DFT results

DFT-LDA run on Y4LuP5 [I4/m] finished: calculated band-gap energy = 0.00 eV
DFT (r2SCAN) run on Sc4P3Se [#221] finished: E_form = -1.79 eV/atom
hybrid DFT (HSE06) run on β-Ge3N4 [P63/m], Ni substituting for Ge, 4.17% Ni finished: calculated HOMO-LUMO gap = 0.743 eV, total magnetization of the cell = 4 μ_B, largest on-site spin moment = 1.909 μ_B
DFT-LDA run on K2PbHfSe4 [#10], neutral K-site vacancy (site 1 of 2), calculated in a cell of 32 atoms finished: calculated largest eigenvalue gap in the neighborhood of the Fermi level = 0.644 eV, calculated HOMO-LUMO gap = 0.000 eV
r2SCAN+rVV10 run on TiWCN [P3], Nb substituting for Ti (site 3 of 3), 1 in 9 finished: substitution energy E_sub = 0.19 eV
DFT (r2SCAN) run on Cs2Rb2RhO4 [#8] finished: E_form = -1.31 eV/atom
BEEF-vdW run on Hf3Sn2S5Se5 [P3m1] finished: calculated largest eigenvalue gap in the neighborhood of the Fermi level = 0.436 eV, calculated HOMO-LUMO gap = 0.436 eV
HSE06@PBE run on TaNbO5(010) slab [#11], t_film = 5.7 Å finished: calculated minimum direct energy gap = 4.516 eV
B1WC run on BaLaF5 [#15], K substitutional on Ba, 1 out of 6 finished: calculated largest eigenvalue gap in the neighborhood of the Fermi level = 8.475 eV, calculated HOMO-LUMO gap = 0.000 eV, total magnetization of the cell = 1 μ_B, largest on-site spin moment = 0.059 μ_B
DFT (r2SCAN) run on Mg2Hf3ZrIn2 [Fmmm] finished: ρ_calc = 8.786 g/cc, avg. NN distance r_NN = 3.091 Å, a = 8.739 Å, lattice parameter b = 8.749 Å, c = 8.948 Å, avg. distance from Zr to its 12 NNs = 3.116 Å
rVV10 run on Zr3TaTe8 [R-3m], sheet, 1 layer finished: cleavage energy = 0.40 J m⁻²
DFT (r2SCAN) run on Sn4Si4CGe7 [#6], neutral Sn-site vacancy (site 2 of 4), calculated in a cell of 32 atoms finished: DOS near E_F (about ±0.4 eV) = 0.207 states/eV per atom
vdW-DF-cx run on Ge2C [I41/amd], neutral Ge interstitial, 30-atom cell finished: DOS near E_F (about ±0.4 eV) = 0.144 states/eV per atom
DFT (PBEsol) run on Sc5Au4In [#123], neutral Sc-on-Au antisite (site 1 of 2), supercell size: 40 atoms, reference: pure elements finished: energy of formation = 1.92 eV
hybrid DFT (HSE06) run on Sc2RuNi(110) slab [#123], t_film = 9.0 Å finished: DOS near E_F (about ±0.2 eV) = 0.546 states/eV per atom
hybrid DFT (HSE06) run on Mg2CrMn3S8 [#166], neutral Cr-on-Mg antisite, supercell size: 28 atoms, reference: pure elements (remark: doubtful: it includes the strain energy of another functional's geometry) finished: energy of formation = -1.01 eV
DFT (r2SCAN) run on Ca3ZrTa3N8 [#166], neutral Ca-site vacancy, calculated in a cell of 30 atoms finished: DOS near E_F (about ±0.4 eV) = 0.009 states/eV per atom
HISS run on PdPt2NiGe2 [P3m1] finished: calculated band-gap energy = 0.00 eV
HISS run on ScCoC2 [#129] finished: DOS near E_F (about ±0.2 eV) = 0.082 states/eV per atom
hybrid DFT (HSE06) run on In2AlNAs2 [P3m1], (11-20) surface, 5.9 Å film finished: calculated band-gap energy = 1.10 eV
PET-OMat-S (machine-learned potential) run on GaSe, S substitutional on Se (site 1 of 3) in a sheet, 1 out of 18 finished: substitution energy E_sub = -0.08 eV
WC run on InAsS4 [I-4], Ge substituting for As, 1 in 5 (remark: doubtful: it includes the strain energy of another functional's geometry) finished: substitution energy E_sub = -0.24 eV
GAM run on Cd4Zn3S7 [#44], Sb substitutional on S (site 4 of 7), 1 out of 14 (remark: doubtful: it includes the strain energy of another functional's geometry) finished: substitution energy E_sub = 2.68 eV
DFT (PBEsol) run on BaPt4In6(001) slab [#121], t_film = 14.9 Å finished: DOS near E_F (about ±0.2 eV) = 0.492 states/eV per atom
vdW-DF-cx run on LaRuIn4, slab model of the (001) surface, ca. 15 Å thick, in the ordered crystal's own setting finished: electron work function = 3.46 eV
EAM (force field) run on Pt5PdCu6 [P2/m] finished: mean atomic volume = 12.8 Å³/atom
r2SCAN+rVV10 run on Mn2IrPtSn2 [P-4m2] finished: mean atomic volume = 19.5 Å³/atom
SOGGA run on UOs2Si2 [#12], neutral Si-site vacancy, supercell size: 30 atoms, reference: pure elements (remark: doubtful: it includes the strain energy of another functional's geometry) finished: energy of formation = 3.92 eV
DFT (r2SCAN) run on GeSSe, As substitutional on Se in a sheet, 8.33% As doping finished: thickness t measured between outermost atomic centres = 3.070 Å, average distance from the dopant site to its 2 nearest neighbors = 2.403 Å, per-atom area change ΔA/A_0 = -0.492 %
hybrid DFT (HSE06) run on C11b Ti2Pd, Si substitutional on Ti, 1 out of 18 finished: substitution energy E_sub = -0.54 eV
r2SCAN+SOC run on HfTi3Cu2(110) slab [#99], t_film = 6.3 Å (remark: doubtful: it includes the strain energy of another functional's geometry) finished: γ_surf = 2.14 J m⁻²
PBEsol+U run on K2SrNiN6O12 [Fm-3], neutral K vacancy, 44-atom cell finished: total magnetization of the cell = 3 μ_B, largest on-site spin moment = 1.361 μ_B